Calculated properties

formula; space group; theory; remark; energy relative to zinc blende [meV atom⁻¹]
gallium antimonide; I-4m2, tetragonal; WC; doubtful: it includes the strain energy of another functional's geometry; 130.0